rhombohedral Rh3Tl2S2 (R-3m, rhombohedral)
functional: PBEsol + SOC
superconducting gap Δ: 0.68 meV
relative width of the superconducting gap distribution: 41 %
London penetration length: 91 nm
coherence length in the superconducting state: 50 nm
γ (with electron-phonon mass enhancement): 21 mJ/(K² mol of formula units)
DOS at EF summed over both spin channels: 0.72 per eV per atom

tetragonal La2MgO4 (I4/mmm, tetragonal), positive charge carriers (holes)
functional: r²SCAN + SOC
S (900 K, doping 1e+18 cm⁻³): 825 μV K⁻¹
S (900 K, doping 1e+19 cm⁻³): 626 μV K⁻¹
S (900 K, doping 1e+20 cm⁻³): 429 μV K⁻¹
S (900 K, doping 1e+21 cm⁻³): 240 μV K⁻¹

monoclinic NaNd2OsO6 (P21/c, monoclinic)
functional: r2SCAN
mean onsite force constant of the sodium atoms: 98 N/m
mean onsite force constant of the neodymium atoms: 195 N/m
mean onsite force constant of the osmium atoms: 642 N/m
mean onsite force constant of the oxygen atoms: 188 N/m

MgNiF5 (P21/c), at 600 K
functional: r²SCAN+U
κL along a: 2.1 W/(m·K)
lattice thermal conductivity along [010]: 2.5 W/(m·K)
κL,c: 1.7 W/(m·K)

inverse spinel NiAl2O4 (P4122, tetragonal), at T = 600 K
functional: r²SCAN+U
lattice thermal conductivity κL: 15 W/(m·K)
phonon thermal conductivity of the isotopically pure crystal: 15 W/(m·K)
κL at 100 nm grain size: 8.2 W/(m·K)
lattice thermal diffusivity: 3.7 mm²/s
ρc_v: 4.00 MJ/(m³ K)
heat-capacity-weighted anharmonic phonon linewidth as a percentage of frequency: 1.4

cubic MoAl12 (Im-3, cubic), Mo 3d5/2 level
functional: HSE06
EB referred to the Fermi level: 225.63 eV

monoclinic MgZnS2 (Cm, monoclinic)
functional: r2SCAN
remark: signs depend on the cell's orientation
piezoelectric stress coefficient e11: -0.15 C m⁻²
piezoelectric stress coefficient e12: 0.17 C m⁻²
piezoelectric stress coefficient e13: 0.00 C m⁻²
piezoelectric stress coefficient e15: -0.29 C m⁻²
piezoelectric stress coefficient e24: 0.09 C m⁻²
piezoelectric stress coefficient e26: 0.14 C m⁻²

trigonal Bi4GeTe6S (P-3m1, trigonal)
functional: r²SCAN+rVV10
average phonon frequency of the Bi atoms: 70 cm^-1
average phonon frequency of the Ge atoms: 90 cm^-1
average phonon frequency of the Te atoms: 94 cm^-1
average phonon frequency of the S atoms: 158 cm^-1